r²SCAN run on GeSi (space group P2_1), -1% [100] uniaxial strain finished: a = 5.748 Å, b = 6.952 Å, cell parameter along the c axis = 5.824 Å, density ρ = 4.311 g/cm³, avg. NN distance rNN = 2.405 Å, d_min(Ge–first shell) = 2.401 Å